Calculated properties

Formula; Theory; Remark; Film ε_∞,zz (z along the surface normal)
Cm ScAl3N4(010) on P4/mmm TiAl(101); r2SCAN+rVV10; this method missed its lab check; 4.81
cubic CaF2(111) on WSe2 monolayer; r2SCAN+rVV10; this method missed its lab check; 2.21
rhombohedral YOF(0001) on MoS2 monolayer; r2SCAN+rVV10; this method missed its lab check; 3.11
SiO2 on Si(001), model with a dimer; r2SCAN+rVV10; not checked against measurements; 2.09
P4/nmm LaOF(001) on Fm-3m HfN(100); r2SCAN+rVV10; this method missed its lab check; 3.15